At the r2SCAN+U level, α-sodium manganese(III) oxide shows an energy of formation of -2.05 eV per atom. At the DFT (PBE) level, RbAlSi in P4/nmm shows an energy of formation of -0.06 eV per atom. At the r2SCAN meta-GGA level, ordered Zr5Sn1.5Si1.5 in P-62m shows an energy of formation of -0.70 eV per atom. According to r2SCAN meta-GGA, Nd2P2SeS in P-1 has an energy of formation of -1.73 eV per atom. At the r2SCAN+rVV10 level, Hg2CdF6 in I4/mmm shows an energy of formation of -1.94 eV per atom. At the r2SCAN meta-GGA level, Y3BiO4Br4 in P4mm shows an energy of formation of -2.73 eV per atom. At the r2SCAN+rVV10 level, rhombohedral tetraaluminium tricarbide shows an energy of formation of -0.23 eV per atom. In the lab, it shows a formation enthalpy of -209 kJ/mol (298 K). According to r2SCAN+rVV10, RaSeS in P-1 has an energy of formation of -1.57 eV per atom. At the r2SCAN meta-GGA level, fcc lanthanum metal in Fm-3m (ISPIN = 1) shows an energy of formation of 0.01 eV per atom. According to r2SCAN meta-GGA, LiBe4AlN4 in C2/m has an energy of formation of -1.20 eV per atom. At the r2SCAN meta-GGA level, Pd6SiAs2 in P-62m shows an energy of formation of -0.51 eV per atom. According to r2SCAN meta-GGA, SrB2S4 in R-3 has an energy of formation of -1.09 eV per atom. According to r2SCAN meta-GGA, RuAl3 in P4_2/mnm has an energy of formation of -0.52 eV per atom. At the r2SCAN meta-GGA level, Mn3Fe6Ga3Ge2 in Cmcm shows an energy of formation of -0.05 eV per atom. At the DFT (PBE) level, BaTaSe3 in P6_3/mmc shows an energy of formation of -1.30 eV per atom. According to r2SCAN meta-GGA, Na3B2H6(BH4) in Pm has an energy of formation of -0.34 eV per atom. According to r2SCAN+rVV10, Ce2H(NH2)N2 in Pm has an energy of formation of -1.02 eV per atom. At the r2SCAN meta-GGA level, K2Zr11NbTe8 in Amm2 shows an energy of formation of -0.82 eV per atom. At the r2SCAN meta-GGA level, Ho2IrPt in P4/mmm shows an energy of formation of -1.15 eV per atom. At the r2SCAN+rVV10 level, Ni6InTe2 in I4mm shows an energy of formation of -0.12 eV per atom. According to DFT (PBE), CsBa2PtAu2 in Cmcm has an energy of formation of -0.58 eV per atom. According to r2SCAN meta-GGA, La3ThPO5 in P3m1 has an energy of formation of -3.42 eV per atom. According to r2SCAN meta-GGA, Zr3Tl2N2 in R-3m has an energy of formation of -1.07 eV per atom. At the r2SCAN+rVV10 level, ordered ZnTe0.2Se0.8 in I-4m2 shows an energy of formation of -0.76 eV per atom. According to r2SCAN meta-GGA, BaTh3Au2 in P4/mmm has an energy of formation of -0.49 eV per atom. According to r2SCAN+rVV10, Na2PdAs2 in Cmcm has an energy of formation of -0.50 eV per atom. According to r2SCAN meta-GGA, La2Pt in Pnma (no spin) has an energy of formation of -0.82 eV per atom. According to r2SCAN meta-GGA, ErCo4B4 in P4_2/nmc has an energy of formation of -0.45 eV per atom. According to r2SCAN meta-GGA, SrPt2Si2 in P4/nmm has an energy of formation of -0.98 eV per atom. At the r2SCAN+rVV10 level, MgCd5As2Cl6 in P-3m1 shows an energy of formation of -1.12 eV per atom. According to r2SCAN meta-GGA, Ca4LaO5 in I4/m has an energy of formation of -3.10 eV per atom. According to r2SCAN meta-GGA, Th2Rh2Pb in C2/c has an energy of formation of -0.74 eV per atom.